Zr5TaN6 [Pm], sulfur substituting for nitrogen (next to 1 Ta and 5 Zr), on 1 of 12 sublattice sites
functional: PET-OMat-S (machine-learned potential)
substitution energy E_sub: 2.35 eV

Pt2CuAl [P4/mmm], germanium substituting for copper, on 1 of 8 sublattice sites
functional: r²SCAN
substitution energy E_sub: 0.62 eV

stannite-type Cu2CdSiTe4, palladium substituting for cadmium, on 1 of 4 sublattice sites
functional: LDA
remark: doubtful: it includes the strain energy of another functional's geometry
substitution energy E_sub: 0.66 eV

Mg2Ga2Al3 [C2/m], silicon substituting for gallium, on 1 of 8 sublattice sites
functional: PET-OMat-S (machine-learned potential)
substitution energy E_sub: 0.22 eV